{"formula": "hexagonal AgLuSi", "sg": "P-62m, #189", "xc": "MACE-MPA-0 (machine-learned potential)", "formation energy [eV/atom]": -0.57}